Calculated properties

r2SCAN meta-GGA run on KHS in Pmc21 finished: photon energy at which the absorption coefficient reaches 10 μm⁻¹ = 5.427 eV, reflectance at 589 nm = 5.300 %, refractive index at 589 nm = 1.598, k (589 nm) = 0.000, refractive index at 193 nm = 1.989, k (193 nm) = 0.420